Simulation summary

| Crystal | Space group | System | Functional | Remark | Defect formation energy [eV] |
|---|---|---|---|---|---|
| tetragonal Co-Pd-In compound CoPd12In3 | #123 | neutral V(Pd) (site 5 of 5), 32-atom cell, from the pure elements | PBEsol | - | 1.21 |
| hexagonal Hf-Cu-Ga compound Hf6CuGa2 | #189 | neutral Ga(Hf) (14-fold site), 27-atom cell, from the pure elements | HSE06 | doubtful: it includes the strain energy of another functional's geometry | -0.46 |
| cubic Ni-Sn compound NiSn2 | #225 | neutral Sn(i), 24-atom cell, Sn-rich | rev-vdW-DF2 | doubtful: it includes the strain energy of another functional's geometry | 3.97 |
| magnesium scandium selenide spinel | - | neutral V(Sc), 28-atom cell, from the pure elements | r²SCAN | doubtful: the cell, or its vacuum, may be too small for this result | 7.55 |
| triclinic Pt-Cu compound Pt3Cu7 | #2 | neutral V(Cu) (site 4 of 4), 30-atom cell, Pt-rich | r²SCAN | - | 1.15 |
| rhombohedral In5Al3P7As | #160 | neutral As(P) (site 2 of 7), 64-atom cell, from the pure elements | r²SCAN | - | 0.16 |
| monoclinic Hf2S3Se | #6 | neutral Se(i), 24-atom cell, from the pure elements | rVV10 | - | 2.09 |
| orthorhombic BaH4P2O8 | #56 | neutral V(H) (site 2 of 2), 60-atom cell, from the pure elements | PET-OMat-S (machine-learned potential) | - | 2.30 |
| tetragonal Ca-Pt-Pd-Ga compound Ca2PtPd3Ga4 | #115 | neutral Ca(Pd) (5-fold site), 30-atom cell, from the pure elements | HSE06 | doubtful: it includes the strain energy of another functional's geometry | 3.13 |
| hexagonal PdGaO2 (palladium gallium oxide) | #194 | neutral V(Pd), 32-atom cell, from the pure elements | MS-PBEl | doubtful: it includes the strain energy of another functional's geometry | 1.35 |
| triclinic NiSe2V2O10 | #2 | neutral Vac(V), 30-atom cell, from the pure elements | r²SCAN | - | 13.76 |
| orthorhombic Sr-Zr-Cu compound SrZrCu10 | #47 | neutral V(Cu) (site 4 of 5), 24-atom cell, from the pure elements | BEEF-vdW | doubtful: it includes the strain energy of another functional's geometry | 0.61 |
| orthorhombic Cs2CdS2 (cesium cadmium sulfide) | #72 | neutral V(Cd), 50-atom cell, from the pure elements | MACE-MPA-0 (machine-learned potential) | - | 1.91 |
| tetragonal Sr-Ca-Au compound SrCa3Au4 | #123 | neutral V(Ca) (site 2 of 3), 32-atom cell, from the pure elements | PET-OMat-S (machine-learned potential) | - | 1.29 |
| orthorhombic Ca-Co-Ga compound CaCoGa4 | #51 | neutral V(Ca), 24-atom cell, from the pure elements | r²SCAN | - | 2.85 |
| B4N3P | Amm2 | neutral B vacancy (next to 2 N), 64-atom cell, from the pure elements | r²SCAN | - | -0.48 |
| orthorhombic Y-Rh-Pd compound Y6Rh5Pd | #65 | neutral Pd(Rh) (site 2 of 3), 36-atom cell, from the pure elements | HSE06 | doubtful: it includes the strain energy of another functional's geometry | 0.05 |
| In4Ga2Se5S | P3m1 | neutral Ga-on-In antisite (site 1 of 4), 36-atom cell, from the pure elements | SCAN+rVV10 | doubtful: it includes the strain energy of another functional's geometry | 0.02 |
| Zr2Ru3PdSi3 | Amm2 | neutral Ru vacancy (site 2 of 2), 36-atom cell, from the pure elements | PBEsol | - | 1.61 |
| triclinic NbW3Al2N6 (niobium tungsten aluminum nitride) | #1 | neutral V(N) (site 4 of 4), 36-atom cell, from the pure elements | PET-OMat-S (machine-learned potential) | - | 2.20 |
| hexagonal Ni-Cu compound NiCu15 | #187 | neutral H(i), 48-atom cell, Cu-rich | PBEsol | - | 0.00 |
| trigonal Ti-Ta-Ru-Al compound TiTa2Ru6Al3 | #164 | neutral V(Ru) (next to 4 Al and 4 Ta), 36-atom cell, from the pure elements | MACE-MPA-0 (machine-learned potential) | - | 2.67 |
| Cd2Zn2SeTe3 | Pm | neutral Cd vacancy (next to 2 Se and 2 Te), 32-atom cell, from the pure elements | BEEF-vdW | doubtful: it includes the strain energy of another functional's geometry | 2.21 |
| hexagonal Ti-Ir compound Ti5Ir3 | #193 | neutral N(i), 32-atom cell, from the pure elements | PBEsol | - | -3.74 |